cubic BaSrGe (F-43m) was studied in vdW-DF2 (remark: without LO-TO splitting), where its top zone-centre optical mode equals 100 cm⁻¹.

Within DFT (r2SCAN), cubic PdSn2 (Fm-3m) is found to have a bulk resistivity at room temperature of 12.0 micro-ohm cm.

Within DFT (r2SCAN), Cd5ZnS4Te2 (P3m1) (remark: doubtful: the gap is so narrow that the bands may be inverted) is found to have a reciprocal of the direction-averaged inverse hole effective mass of 0.263 mₑ.

Within r2SCAN+D4, monoclinic Cs3RbCu2P2 (Pm) ((100) biaxial strain, ε = -2.4%) (remark: doubtful) is found to have a mean electronic dielectric constant ε_∞ of 6.150 and a n_∞ (orientational average) of 2.480.

Within PET-MAD-S 1.6+D3(BJ) (machine-learned potential), tetragonal Ba4Se3Te (I4/mmm) (remark: without LO-TO splitting) is found to have a top zone-centre optical mode of 137 cm⁻¹.

Within hybrid DFT (HSE06), monoclinic In3AlSb2As2 (C2) is found to have an average volume per atom of 30.0 Å3/atom.

rhombohedral In2B3P4As (R3m) was studied in hybrid DFT (HSE06), where its heat of formation equals -0.06 eV atom⁻¹.

Within DFT-PBEsol, tetragonal ScRh2Ni (P4/mmm) (in the ScRh2Pt lattice) is found to have a ρ_0λ averaged over transport directions of 7.080 10⁻¹⁶ Ω m², a basal-plane resistivity scaling figure of merit (ρ_0λ) of 6.644 10⁻¹⁶ Ω m² and a ρ × λ parallel to the c axis of 8.149 10⁻¹⁶ Ω m².